First-principles data

Within scalar-relativistic r²SCAN, the isolated neutral N–In diatomic system (lowest electronic state found, spin-unrestricted) is found to have a net number of unpaired spins at a separation of 0.45 Å of 0.00, a net number of unpaired spins at a separation of 0.5 Å of 0.00, a net number of unpaired spins at a separation of 0.6 Å of 0.00, a net number of unpaired spins at a separation of 0.7 Å of 0.00, a net number of unpaired spins at a separation of 0.8 Å of 0.00 and a net number of unpaired spins at a separation of 0.9 Å of 0.00.
Within scalar-relativistic Hartree-Fock, the isolated neutral Cl–Ta diatomic system (lowest electronic state found, spin-unrestricted) (remark: unlike r2SCAN's) is found to have a net number of unpaired spins at a separation of 0.4 Å of 2, a net number of unpaired spins at a separation of 0.6 Å of 2, a net number of unpaired spins at a separation of 0.8 Å of 2, a net number of unpaired spins at a separation of 0.9 Å of 2, a net number of unpaired spins at a separation of 1 Å of 2 and a net number of unpaired spins at a separation of 1.1 Å of 6.
Within scalar-relativistic r²SCAN, the isolated neutral Ba–Re diatomic system (lowest electronic state found, spin-unrestricted) (remark: spin-contaminated, so the true ground state's may differ) is found to have a net number of unpaired spins at a separation of 0.7 Å of 3.
Within scalar-relativistic r²SCAN, the isolated neutral H–Cs diatomic system (lowest electronic state found, spin-unrestricted) (remark: spin-contaminated, so the true ground state's may differ) is found to have a net number of unpaired spins at a separation of 0.45 Å of 0.00, a net number of unpaired spins at a separation of 0.5 Å of 0.00 and a net number of unpaired spins at a separation of 0.8 Å of 0.00.
the isolated neutral Mn–Os diatomic system (lowest electronic state found, spin-unrestricted) was studied in scalar-relativistic Hartree-Fock (remark: unlike r2SCAN's), where its net number of unpaired spins at a separation of 0.45 Å equals 3, its net number of unpaired spins at a separation of 0.5 Å equals 5 and its net number of unpaired spins at a separation of 1.1 Å equals 1.
Within scalar-relativistic r²SCAN, the isolated neutral Ne–Ge diatomic system (lowest electronic state found, spin-unrestricted) is found to have a net number of unpaired spins at a separation of 1.6 Å of 2, a net number of unpaired spins at a separation of 1.8 Å of 2, a net number of unpaired spins at a separation of 2 Å of 2, a net number of unpaired spins at a separation of 2.2 Å of 2, a net number of unpaired spins at a separation of 2.4 Å of 2 and a net number of unpaired spins at a separation of 2.6 Å of 2.
the isolated neutral Se–Ba diatomic system (lowest electronic state found, spin-unrestricted) was studied in scalar-relativistic r²SCAN, where its net number of unpaired spins at a separation of 0.7 Å equals 2, its net number of unpaired spins at a separation of 0.8 Å equals 2, its net number of unpaired spins at a separation of 0.9 Å equals 2, its net number of unpaired spins at a separation of 1 Å equals 2, its net number of unpaired spins at a separation of 1.1 Å equals 2 and its net number of unpaired spins at a separation of 1.2 Å equals 2.
the isolated neutral Ti–In diatomic system (lowest electronic state found, spin-unrestricted) was studied in scalar-relativistic Hartree-Fock (remark: unlike r2SCAN's), where its net number of unpaired spins at a separation of 0.25 Å equals 3, its net number of unpaired spins at a separation of 0.9 Å equals 5, its net number of unpaired spins at a separation of 1 Å equals 5 and its net number of unpaired spins at a separation of 1.8 Å equals 5.
the isolated neutral Cr–Au diatomic system (lowest electronic state found, spin-unrestricted) was studied in scalar-relativistic Hartree-Fock (remark: unlike r2SCAN's), where its net number of unpaired spins at a separation of 1.3 Å equals 5.
the isolated neutral Cs–Au diatomic system (lowest electronic state found, spin-unrestricted) was studied in scalar-relativistic Hartree-Fock (remark: unlike r2SCAN's), where its net number of unpaired spins at a separation of 0.9 Å equals 2.
the isolated neutral Sr–La diatomic system (lowest electronic state found, spin-unrestricted) was studied in scalar-relativistic MP2 (remark: unlike r2SCAN's), where its net number of unpaired spins at a separation of 0.6 Å equals 1, its net number of unpaired spins at a separation of 1.5 Å equals 3 and its net number of unpaired spins at a separation of 2.2 Å equals 1.
the isolated neutral Kr–I diatomic system (lowest electronic state found, spin-unrestricted) was studied in scalar-relativistic Hartree-Fock (remark: unlike r2SCAN's), where its net number of unpaired spins at a separation of 0.35 Å equals 3.
Within scalar-relativistic r²SCAN, the isolated neutral S–Cs diatomic system (lowest electronic state found, spin-unrestricted) is found to have a net number of unpaired spins at a separation of 1.4 Å of 1, a net number of unpaired spins at a separation of 1.5 Å of 1, a net number of unpaired spins at a separation of 1.6 Å of 1, a net number of unpaired spins at a separation of 1.8 Å of 1, a net number of unpaired spins at a separation of 2 Å of 1 and a net number of unpaired spins at a separation of 2.2 Å of 1.
Within scalar-relativistic ωB97M-V, an isolated pair of neutral O and Sb atoms (lowest electronic state found, spin-unrestricted) (remark: unlike r2SCAN's) is found to have a net number of unpaired spins at a separation of 0.4 Å of 1, a net number of unpaired spins at a separation of 0.6 Å of 1 and a net number of unpaired spins at a separation of 1 Å of 1.
an isolated pair of neutral Ar and Te atoms (lowest electronic state found, spin-unrestricted) was studied in scalar-relativistic CCSD(T) (remark: unlike r2SCAN's), where its net number of unpaired spins at a separation of 0.9 Å equals 0.00.
the isolated neutral Te–Hf diatomic system (lowest electronic state found, spin-unrestricted) was studied in scalar-relativistic r²SCAN (remark: spin-contaminated, so the true ground state's may differ), where its net number of unpaired spins at a separation of 0.4 Å equals 0.00, its net number of unpaired spins at a separation of 0.5 Å equals 0.00, its net number of unpaired spins at a separation of 1.4 Å equals 2, its net number of unpaired spins at a separation of 1.5 Å equals 2, its net number of unpaired spins at a separation of 1.8 Å equals 0.00 and its net number of unpaired spins at a separation of 2 Å equals 0.00.